Computed values

CeC3O6H3 [R3m], neutral H interstitial, 26-atom cell, from the pure elements | OFR2 (remark: doubtful: it includes the strain energy of another functional's geometry) | formation energy 0.49 eV
PdPt4MnAs [P4/mmm], neutral V_{Pd}, relative to the pure elements, supercell of 28 atoms | GGA-PBEsol | formation energy 1.68 eV
SnCdPb2Te4 [R3m], neutral Cd_{Te} (next to 3 Cd and 3 Pb), relative to the pure elements, supercell of 32 atoms | r²SCAN | formation energy 2.12 eV
RhIrMnTa [I-4m2], neutral Ir_{Ta}, relative to the pure elements, supercell of 32 atoms | MACE-MPA-0 (machine-learned potential) | formation energy 1.21 eV